compound  space group  system  method  remark  result
Br6Na2Tc  P2_1/c  -  r²SCAN+rVV10  -  mean phonon frequency (Na) 120 cm-1; mean phonon frequency (Tc) 181 cm-1; mean phonon frequency (Br) 109 cm-1
BeCsF3  Pnma  -  r2SCAN meta-GGA  -  static dielectric constant 5.1
RhTeY  F-43m  -  HSE06 with spin–orbit coupling  -  undoped Seebeck coefficient with scattering by density of states (600 K) 87 μV/K; undoped Seebeck coefficient with scattering by density of states (900 K) 168 μV/K
Au2BaSSe3Sn  P1  electron transport  r²SCAN with spin–orbit coupling  The undoped crystal's own electrons and holes change the coefficient by 10 μV/K or more up to 10¹⁸ per cm³ at 900 K, and the second set's often at heavier doping and lower temperature too. Those values hang on the gap, and on giving electrons and holes the same relaxation time. r2SCAN usually makes a gap too narrow. HSE06 gives these bands a gap of 1.29 eV  highest power factor over relaxation time (300 K) 9.2 ×10¹⁰ W/(m K² s); highest power factor over relaxation time (600 K) 19 ×10¹⁰ W/(m K² s); highest power factor over relaxation time (900 K) 24 ×10¹⁰ W/(m K² s)